PBEsol predicts that MnCoPt2Pd2Ni2 in Pmmm (2 + 2 superlattice) has a mean distance from Co to its 12 nearest neighbours of 2.628 Å.